DFT (r2SCAN) predicts that Fe3Co4Zn (R-3m, #166) has a D_calc of 8.57 g/cm³, an E_hull (compound itself excluded from the hull) of 21 meV per atom, a cohesive energy Ec of 4.45 eV/atom and an electronic DOS g(EF) of 0.46 per eV per atom.

r2SCAN+rVV10 predicts that LiGe10MoTe8Se4 (P3m1) has a D_calc of 5.99 g/cm³ and a cohesive energy Ec of 3.44 eV/atom.